Compound, Space group, System, Method, Remark, Result
Ba3Mg2Cu2Sb4, P-3m1, holes, r2SCAN + spin-orbit coupling, "The undoped crystal's own electrons and holes change the coefficient by 10 μV/K or more up to 10¹⁹ per cm³ at 600 K and up to 10¹⁹ at 900 K, and the second set's often at heavier doping and lower temperature too. Those values hang on the gap, and on giving electrons and holes the same relaxation time. r2SCAN usually makes a gap too narrow. HSE06 gives these bands a gap of 0.56 eV", absolute Seebeck coefficient S(T = 600 K) at doping level N = 1e+18 cm⁻³ 138 μV/K; absolute Seebeck coefficient S(T = 600 K) at doping level N = 1e+19 cm⁻³ 197 μV/K; absolute Seebeck coefficient S(T = 600 K) at doping level N = 1e+20 cm⁻³ 96 μV/K
tetragonal Al8 Cu4 Dy1, "I4/mmm, No. 139", -, r2SCAN, -, percentage lattice strain Δa/a at 1% volume dilatation 0.33; axial strain εc (%) at a volume strain of 1% 0.34
Ba2HfSe4, I4/mmm, -, HSE06 + spin-orbit coupling, -, Seebeck coefficient at zero doping and T = 600 K -579 μV/K; Seebeck coefficient at zero doping and T = 900 K -425 μV/K
monoclinic Cd2 K2 O3, "P2_1/c, No. 14", -, r2SCAN, -, rms vibrational amplitude of K in the a direction at 298 K 0.183 angstrom; rms displacement u_rms of K along [010] at T = 298 K 0.149 angstrom; rms displacement of K along c at 298 K 0.148 angstrom; rms vibrational amplitude of Cd in the a direction at 298 K 0.099 angstrom; rms displacement u_rms of Cd along [010] at T = 298 K 0.118 angstrom; rms displacement of Cd along c at 298 K 0.121 angstrom